Computed values

Within HISS, interstitial copper near the interface of SiO2 with Si0.75Ge0.25(001) pseudomorphically strained to Si (2.3 Å into the Si0.75Ge0.25 from interface 2, bonded to 1 Ge + 5 Si at charge +1) (remark: one site in one model; shallow levels aren't counted) is found to have a charge state stable throughout the band gap of Si0.75Ge0.25 of 1 e.

a Si dangling bond (backed by two Si and one Ge) with added NH2 near the interface of HfO2/SiO2 on Si0.75Ge0.25(001) strained to Si (0.5 Å into the Si0.75Ge0.25 from interface 1, the upper (001) face of Si0.75Ge0.25 against SiO2) was studied in HISS (remark: one site in one model; shallow levels aren't counted; a lower structure may be missing; its depth differs with its charge), where its charge state stable throughout the band gap of Si0.75Ge0.25 equals 0.00 e.